DFT results

* HfZr2Ga2 [P4/mbm]: r2SCAN bulk modulus K 122 GPa
* CoNi3Cu3 [Imm2]: PET-OMat-S (machine-learned potential) bulk modulus K 175 GPa
* Al2GeTe [I-42d]: r2SCAN bulk modulus K 56 GPa
* RhSrAs [P63/mmc]: PBEsol bulk modulus K 81 GPa